We ran r2SCAN+rVV10 on a P4mm PbTiO₃(001) ferroelectric capacitor with RuO₂-terminated SrRuO₃(001) top and bottom electrodes in short circuit (17 cation planes thick, ending in PbO, cubic perovskite SrRuO3 strained to fit the film, abrupt single-domain model, with La in place of all the outermost cations at its top interface, polarized away from the top interface, reached by spontaneous reversal from the opposite polarity) (remark: not checked against measurements; sensitive to spin; carriers spilled into the film in r2SCAN+rVV10, so barriers and fields reflect a pinned band edge, not the interface; a band edge is near the Fermi level in r2SCAN+rVV10, so carriers may spill into the film in the reference capacitor) and found that its shift of the top interface's electron barrier from the stoichiometric interface's (with the stoichiometric capacitor polarized the opposite way) is 0.75 eV.
We ran r2SCAN+rVV10//rev-vdW-DF2 on the reaction Ru(C2H5)Cp(CO)2* → Ru(cyclo[CCHCHCHCH])(C2H5)(CO)2* + H* on Ru(0001) precovered with 5.0 O per nm² (1.59 nm² cell) (remark: the same calculation in rev-vdW-DF2 missed its lab check on clean surfaces' barriers) and found that its forward activation barrier from the adsorbed reactant is 0.48 eV.